Computed values

Task: estimate the r2SCAN meta-GGA result for Ca$_3$Pd$_8$Au in R3m.
Answer: modulus of elasticity in shear 38.9 GPa, E-modulus 104 GPa, Poisson's ratio 0.34, density ρ 8.90 g/cm³, bulk modulus B 109 GPa and universal elastic anisotropy index 0.30